According to RPBE//r²SCAN+rVV10, the reaction AsH3(g) → AsH2* + H* (dissociative adsorption) at the two atoms of one dimer (bare Si and bare Si) on clean Si(001)-2×1 with a single Sn atom immediately beneath the site (2.36 nm² surface cell) (remark: not checked against measurements; the adsorbed state is at another site) has an adsorption energy before reaction (negative if bound) of -0.42 eV.

At the B2GP-PLYP-D3(BJ)//ωB97X-D3(BJ) level, the gas-phase dissociative electron attachment e⁻ + TaCl2(OMe) → TaCl2 + OCH3⁻ (remark: not checked against measurements; a ground state's spin is unsure) shows a thermochemical threshold energy at 0 K of 3.68 eV.

According to PBE0-D3(BJ), gaseous [BMe2(OAc)]2 has a dipole moment of 1.44 D, a HOMO energy of -7.54 eV, a calculated HOMO-LUMO gap of 6.73 eV, a zero-point energy of 692.6 kJ/mol, a standard entropy at 298 K of 545 J/(mol K) and a harmonic wavenumber of the strongest infrared band of 1700 cm-1.

At the PBE0-D3(BJ)/SMD//B3LYP-D4 level, aqueous-phase Ta–O bond scission via O-attack of NH2OH on the Ta2O5 model cluster TaO(OH)2-OTaO(OH)2 (1 M etchant, 3 more waters treated explicitly, bond from the metal to the incoming group forms first) (remark: this method missed its lab check; the metal has fewer neighbors than in many solids, so may react far more easily than its film; the metal may hold too few waters; ωB97M-V's barriers on metals are below measured ones; forms with a further bridge, which can be much lower, were left out) shows a Gibbs energy barrier at 25 °C (largest rise from the reactants or any minimum reached first) of 45.7 kJ/mol and a log10 of the Eyring rate per bond in s⁻¹ (25 °C, 1 mol/L of etchant) of 4.8.

At the transition-state theory on optB88-vdW//r²SCAN+rVV10 level, tetrakis(dimethylamido)molybdenum adsorbed on bare Mo(110) (1.12 nm² cell, gas at 10 Pa) (remark: not checked against measurements; the adsorbed molecule has a nearly broken bond) shows a log10 of the equilibrium fractional coverage by the intact molecule, ignoring reactions (250 °C) of 0.0.

According to HSE06 on r²SCAN geometries, an O atom (bonded to 2 In and 2 Zn at 1.91 to 2.30 Å) in amorphous multicomponent oxide with In, Ga and Zn cations in a mole ratio of 1:1:2 (melt-quench model no. 6, without defects) (remark: such values missed their lab check; a learned potential made the glass) has a quadrupole coupling C_Q of ¹⁷O of -1.98 MHz.

According to HSE06-D3//r²SCAN+rVV10, AlMe2Cl adsorbed on α-cristobalite SiO2(101) with 4.9 Cl per nm² (coverage 0.61 per nm², intact) (remark: not checked against measurements; at best metastable, as a reacted form is lower in r2SCAN+rVV10) has an adsorption energy (against half a free [AlMe2Cl]2 molecule) of 0.15 eV.

At the optB88-vdW//rev-vdW-DF2 level, SiClI3(ads) on NbSi2(10-12) with Si termination (remark: the same calculation in rev-vdW-DF2 missed its lab check on binding energies) shows a harmonic free energy of adsorption at 10 Pa (200 °C) of 0.45 eV, a harmonic free energy of adsorption at 10 Pa (300 °C) of 0.72 eV and a harmonic free energy of adsorption at 10 Pa (400 °C) of 0.98 eV.

At the DFT-r2SCAN level, an O atom (bonded to 2 In and 1 Zn; 2.52 Å from the defect) at interstitial H (charge -1; as H on metal; nearest metals Zn at 1.7 Å, In at 1.9 Å, Zn at 2.3 Å, In at 2.7 Å and In at 3.3 Å) in amorphous multicomponent oxide with In, Ga and Zn cations in a mole ratio of 3:1:1 (remark: such values missed their lab check; a learned potential made the glass; usually not the lowest form at this charge; includes a lasting rearrangement of the glass) shows a quadrupole coupling C_Q of ¹⁷O of 3.75 MHz and a field-gradient asymmetry η of 0.48.

At the HSE06 (relaxed in HSE06) level, chlorine substituting for oxygen in amorphous InGaZnO4 generated with a cooling rate of 3 K/ps (O site coordinated by one Ga (1.88 Å), two Zn (2.02, 2.10 Å) and one In (2.29 Å) in the pristine host) (remark: a learned potential made the glass; not checked against measurements; one site in one model; includes a lasting rearrangement of the glass) shows a reaction energy of filling the O vacancy (negative if favourable) (from ½Cl2, charge 0 when empty and +1 when filled, Fermi level at the conduction band minimum) of -2.12 eV and a reaction energy of filling the O vacancy (negative if favourable) (from ½Cl2, charge +2 when empty and +1 when filled, Fermi level at the conduction band minimum) of -1.79 eV.

At the r²SCAN+rVV10 with HSE06 band edges level, Ge replacing S in wurtzite CdS (remark: a charge may not be stable; such peaks were too low in GaN) shows an emission peak if radiative (electron capture at charge +1) of 0.72 eV.

At the ωB97M-V/C-PCM//B3LYP-D4 level, the aqueous cleavage of the Si-F bond of Si(OSiH3)3-F (a cluster model of fluorinated SiO2) by NH3 (3 additional explicit water molecules, 1 M etchant, associative mechanism) (remark: this method missed its lab check) shows a Gibbs energy barrier at 25 °C (largest rise from the reactants or any minimum reached first) of 99.5 kJ/mol and a log10 of the Eyring rate per bond in s⁻¹ (25 °C, 1 mol/L of etchant) of -4.6.